Simulation summary

According to MS-B86bl, La2PdCuSi4 (space group No. 38) (in the La2NiCuSi4 lattice) has a computed VBM–CBM gap of 0.00 eV.

At the r2SCAN meta-GGA level, ZrGe3O8 (space group No. 12) shows an E_form of -2.26 eV per atom.